First-principles data

LaPt4Pd intermetallic in P-6m2, hexagonal / r²SCAN / formation energy -0.81 eV per atom
SSeSn4Te2 in Pmm2, orthorhombic / r2SCAN+SOC / formation energy -0.30 eV per atom
C2SiZr in P3m1, trigonal / GGA-PBEsol / formation energy 0.00 eV per atom
Zr3MoPt2 in P4/mmm / r²SCAN / formation energy -0.74 eV per atom
BaLaIr in P3m1 / SOGGA / formation energy -0.26 eV per atom
AlPd3 intermetallic in Pm-3m, cubic / HSE / formation energy -0.75 eV per atom
CrO6Pb2Sb in C2/m, monoclinic / r²SCAN / formation energy -1.64 eV per atom
CuSi (copper silicide) in Immm, orthorhombic / HSE / formation energy 0.10 eV per atom